{"formula": "hexagonal vanadium diboride", "case": "-2.4% biaxial strain in the (0001) plane", "xc": "WC", "frequency of the lowest Γ-point optical mode (negative values denote imaginary frequencies) [cm-1]": 497.9}
{"formula": "rhombohedral CuRbF6", "sg": "No. 148", "case": "on the lattice of CsCuF6", "xc": "hybrid DFT (HSE06)", "remark": "doubtful: two programs disagree under PBEsol", "calculated smallest direct gap [eV]": 2.919}